DFT results

compound	case	method	remark	shortest pseudocubic lattice parameter [Å]	second-longest pseudocubic lattice parameter [Å]	longest edge of the pseudocubic cell [Å]
Mg/Mo co-doped tetragonal ZrO2 (P42/nmc) with 3.12% Mg and 3.12% Mo on the cation sites	stress-free, one quasi-random Zr30MgMoO64 cell	HSE06 hybrid DFT	not checked against measurements	5.074	5.077	5.201